DFT results

Formula & Symmetry & System & Theory & Remark & Result \\
\hline
W_3/α-cristobalite SiO2(101), F coverage 4.9 per nm² & - & lowest-energy structure found, unreacted with the surface & PBEsol & the same calculation in r2SCAN+rVV10 missed its lab check; a much lower form may have been missed; rests on an intact structure that is metastable against reacting with the surface; the flat form isn't level & binding energy per atom against isolated adatoms (positive if bound) 4.04 eV; energy to detach one atom as an isolated adatom 5.77 eV; energy per atom relative to the bulk metal 5.02 eV; binding energy per atom against free atoms (positive if bound) 4.12 eV \\
non-crystalline InGaZnO4 formed by cooling at 270 kelvin per picosecond & - & O atom (bonded to 1 In and 2 Ga; 3.02 Å from the defect) at interstitial H (charge +1; as a hydroxyl; nearest metals Zn at 2.6 Å, Ga at 2.7 Å, In at 2.7 Å, Zn at 2.7 Å and Zn at 2.8 Å) & r2SCAN & not checked against measurements; a learned potential made the glass; without the cell's charged background, about 0.2 eV higher per unit of positive charge; with the core hole its sign may differ & initial-state O 1s binding-energy shift (relative to its element's mean in the defect-free film) 0.56 eV; initial-state O 1s binding-energy shift (relative to the same atom without the defect) 0.15 eV \\
fcc Cu(111) / 4 atomic planes of fcc Ir(111) / fcc Cu(111) junction & - & bottom-to-top order, 13:12:13 commensurate interface supercell (surface cells per layer), max. strain 2.1%, layer-to-layer twist of close-packed rows 16°, then 16°, top and bottom electrodes aligned & r2SCAN + Landauer transport & this method missed its lab check on sharp joins of pure metals; an idealized interface & specific resistance 0.525 fΩ m²; mean electron reflection probability 36.9 %; Landauer conductance per area 0.7019 ×10¹⁵ S/m² \\
gas-phase reaction AuMe(PEt3) → AuMe + PEt3 & - & - & a collision-limit estimate on ωB97M(2)//PBE0-D3(BJ) & not checked against measurements & log10 of an upper bound on the high-pressure rate constant in s⁻¹ (200 °C) -5.1; log10 of an upper bound on the high-pressure rate constant in s⁻¹ (300 °C) -1.1; log10 of an upper bound on the high-pressure rate constant in s⁻¹ (400 °C) 1.8 \\
clean TiN(100) surface & - & N atom (bonded to N, and to Ti of the surface) of intact adsorbed N2, coverage 0.86 × 10¹⁴ cm⁻² & r2SCAN ΔSCF on r2SCAN+rVV10 geometries & its lab check passed, but had no case like this & core-level N 1s binding energy (from the Fermi level, calibrated to one measured line) 400.23 eV; core-level N 1s binding-energy shift (relative to the substrate's own line) 3.01 eV; initial-state part of the N 1s shift (relative to the substrate's own line) 3.26 eV; final-state (screening) part of the N 1s shift (relative to the substrate's own line) -0.25 eV \\
CH3CH(CH3)O(ads) → CH3CHCH3(ads) + O(ads) on Al-terminated Al3Ti(110) & - & - & harmonic transition-state theory on RPBE//rev-vdW-DF2 & the barrier may be too low, as DFT didn't follow the whole path & log10 of the forward rate constant in s⁻¹ (200 °C) 4.5; log10 of the forward rate constant in s⁻¹ (300 °C) 6.1; log10 of the forward rate constant in s⁻¹ (400 °C) 7.2; log10 of the backward rate constant in s⁻¹ (300 °C, per site at unit coverages) 0.5 \\
AlMe3 adsorbed on β-Si3N4(0001) with 6.0 Cl and 6.0 NH per nm² & - & coverage 0.67 per nm², reacted: split into AlC2H6Cl (with Cl from the surface, unbound) and CH3 (on Si), 1 Al-C bond opened & rev-vdW-DF2//r2SCAN+rVV10 & not checked against measurements; counts from the monomer, though the vapour can be largely dimers; other products may be lower & reactive adsorption energy from the gas (negative if exothermic) -1.23 eV \\
W (110), bare & - & reaction thiophene → C4H3S* + H* (by C-H scission), supercell area of 1.13 nm² & rev-vdW-DF2//r2SCAN+rVV10 & r2SCAN+rVV10 missed its lab check on barriers & activation barrier (from the adsorbed state) 0.80 eV; transition-state energy (relative to the separated reactants) -1.93 eV \\
reaction Ru(C2H5)Cp(CO)2* + O* → Ru(cyclo[CCHCHCHCH])(C2H5)(CO)2* + OH* on Ru(10-15) & - & - & RPBE//rev-vdW-DF2 & - & activation barrier from the separately adsorbed reactants 1.40 eV \\
cyclo[CH(SiI3)CHCHCHCH] on Si-terminated PtSi(011) (axes b < a < c) & - & - & optB88-vdW//rev-vdW-DF2 & the same calculation in rev-vdW-DF2 missed its lab check & adsorption energy (negative if bound) -2.42 eV; formation energy (against HI(g), SiH4(g), CH4(g) and H2(g)) 1.29 eV \\
α-Al2O3 & R-3c & C on Al's site next to a vacancy of Al, charge 0, spin 1, about C1 symmetry, nucleus: O with 4 Al at 1.85 to 2.07 Å, 2.45 Å from the atom with the most spin & PBEsol on HSE06 geometries & the ground state is unsure; the sign means little, as η is near 1 & quadrupole coupling eQVzz/h of ¹⁷O 0.60 MHz \\
4H-SiC & No. 186 & nearest-neighbor B_{C}–N_{C} pair, 4H polytype, charge +1, spin 1/2, on the hexagonal site of C and the quasi-cubic site of C, about C1 symmetry, nucleus: Si with 3 C at 1.89 to 1.90 Å and 1 B at 1.92 Å, 1.92 Å from the atom with the most spin & HSE06 & the isotropic part lacks core polarization & principal ²⁹Si hyperfine value (smallest in size) 20.1 MHz; principal ²⁹Si hyperfine value (middle in size) 20.3 MHz; principal ²⁹Si hyperfine value (largest in size) 20.9 MHz \\